Calculated properties

[an optimally tuned hybrid (PBE-based, with a spin-orbit correction)] ZrHfSrBaO6 (F-43m): calculated smallest vertical gap minus fundamental gap at the optimally tuned hybrid level = 0.00 eV
[r2SCAN+rVV10] AlBiO3 (Pcca): mass density = 7.15 g cm⁻³, formation energy with respect to competing phases = 48 meV per atom, cohesion energy = 5.27 eV/atom [experimental value: AlBiO3 (perovskite, R3c): density 8.201 g/cm³ (from unit-cell volume)]
[r2SCAN] AlFeBi2O6 (Pc): maximum atomic magnetic moment μ_max = 3.64 Bohr magnetons, μ_0M_s = 0.00 T, energetic preference for ferromagnetism over the lowest-lying alternative ordering = -247 meV per magnetic atom
[r2SCAN] cobalt sulfarsenide (CoAsS) (Pmn21): incompressibility = 141 GPa
[the study of doping limits (r2SCAN, against HSE06's band edges)] CaLaAlO4 (I4mm): n-type dopability limit below the conduction-band minimum (CBM) = 0.05 eV, p-type Fermi-level pinning energy above the valence-band maximum = 1.26 eV
[HSE06] Ge4TeSe3 (Pmn21): calculated minimum vertical gap between the valence and conduction bands = 0.98 eV, calculated E_gap with SO coupling = 0.81 eV
[r2SCAN+rVV10] Sc3BO6 (Cmc21), (021)-oriented surface: surface energy σ = 1.29 J/m^2
[HSE06+D3] Al(CH4ON2)(CH4PO3N2)(CH5PO3N2)2(OH)2 (P1): formation energy = -0.97 eV/atom
[r2SCAN] Al9FeMg3Si5 (P-62m): calculated band gap = 0.00 eV
[r2SCAN] Ti8Sb (R-3): formation energy = -0.16 eV/atom
[r2SCAN] Ga2GeSe (I-42d), (110)-oriented surface: surface energy σ = 0.63 J/m^2
[RPBE] W2Zr (Fd-3m) (remark: −2.80 eV and −2.49 eV on other faces): O adsorption energy (RPBE) = -2.99 eV
[HSE06] Al2Cu2Te3S (C2): calculated minimum vertical gap between the valence and conduction bands = 2.05 eV
[r2SCAN] Al2Fe3Si3 (P-1), sodium in an interstitial position (remark: with one Al atom pushed out of its site): insertion voltage for a single Na atom = -4.73 V, ΔV_rel(Na_i) = 21.1 Å3
[r2SCAN] Ni4ZnO5 (C2/m): maximum atomic magnetic moment μ_max = 1.59 Bohr magnetons, μ_0M_s = 0.00 T, energetic preference for ferromagnetism over the lowest-lying alternative ordering = -124 meV per magnetic atom
[r2SCAN] Ca2MgP2O8 (P21/c): incompressibility = 77 GPa
[HSE06] AgMgInSe3 (Cm): net magnetization = 0.00 μ_B/atom
[PBEsol] Nb5V2 (I4/mmm), (110) surface: surface energy σ = 2.31 J/m^2
[r2SCAN] Ta16ZrAl7O48 (Fmmm): formation energy = -3.06 eV/atom
[r2SCAN] Cd3RhK (Imma), (101)-oriented surface (remark: perhaps lowered by a distortion): surface energy σ = 0.59 J/m^2
[r2SCAN] hexagonal zirconium monoxide: shear modulus = 127 GPa, E-modulus = 316 GPa
[r2SCAN+rVV10] AgCd2InS4 (Pmn21): formation energy = -0.67 eV/atom
[r2SCAN] K3Ta4O12 (Im-3m): calculated band gap = 0.00 eV
[r2SCAN] Mg2TeO5 (Cmcm): self-trapping energy of the hole polaron = 0.726 eV, self-trapped hole (STH) level above E_v = 2.22 eV